[PBE0-D3(BJ)] gaseous As(SiH3)Cl2: As-Si bond length (central atom to ligand) = 2.395 Å, As-Cl bond length (central atom to ligand) = 2.189 Å, intrinsic atomic orbital charge on the central As = 0.47 e, net atomic charge of the central arsenic atom by Bader partitioning = 0.49 e